Fe8NiRh (P1) by r²SCAN → maximum on-site magnetic moment 2.96 μB, μ0M 2.34 T, Fermi-level spin polarization magnitude 49 %, energy of the lowest non-ferromagnetic order relative to the ferromagnetic state 128 meV per magnetic atom
monoclinic RbLiSi2O5 (P2_1, #4) by r²SCAN → electronic contribution to the dielectric constant from r2SCAN 2.45
orthorhombic Nb3Ni4Ge2Sb2 (Pmm2, #25) by r²SCAN → heat of formation -0.35 eV atom⁻¹
BaBeSi2Te6 (P1) by HSEsol → theoretical VBM–CBM gap 1.52 eV
orthorhombic NaFeGeF7 (Imma, #74) by r²SCAN → theoretical density 3.30 g/cc, E_compound − E_competing phases 23 meV atom⁻¹, crystal binding energy relative to isolated atoms 4.26 eV atom⁻¹
olivine-type Fe2SiSe4 by r²SCAN → V/N 21.3 Å^3/atom
orthorhombic Cs2CaTiSe4 (Fddd, #70) by PBE → heat of formation -1.40 eV atom⁻¹
chalcopyrite zinc germanium arsenide by r²SCAN+rVV10 → modulus of elasticity in shear 44 GPa, elastic modulus 110 GPa
cubic antiperovskite Sr3SbN by PBE → theoretical density 4.69 g/cc, E_compound − E_competing phases -143 meV atom⁻¹, crystal binding energy relative to isolated atoms 3.49 eV atom⁻¹
triclinic NaHf2AsS3 (P-1, #2) by r²SCAN → theoretical density 5.51 g/cc, E_compound − E_competing phases 26 meV atom⁻¹, crystal binding energy relative to isolated atoms 5.19 eV atom⁻¹
orthorhombic Cs2Pt3S4 (Fmmm, #69) by HSE06 → heat of formation -0.92 eV atom⁻¹
hexagonal LuNi3Zn2 (P6/mmm, #191) by r²SCAN → theoretical density 9.52 g/cc, crystal binding energy relative to isolated atoms 3.90 eV atom⁻¹, density of states at the Fermi energy 0.48 per eV per atom
monoclinic Cs2CoCrS4 (C2, #5) by r²SCAN+rVV10 → theoretical density 3.70 g/cc, E_compound − E_competing phases -1 meV atom⁻¹, crystal binding energy relative to isolated atoms 3.89 eV atom⁻¹
hexagonal WNiP (P-62m, #189) by r²SCAN → modulus of elasticity in shear 92 GPa, elastic modulus 248 GPa
tetragonal Fe2TiAl (P4/mmm, #123) by r²SCAN → heat of formation -0.26 eV atom⁻¹
monoclinic BaAs2O6 (C2/c, #15) by HSE06 → theoretical VBM–CBM gap 5.00 eV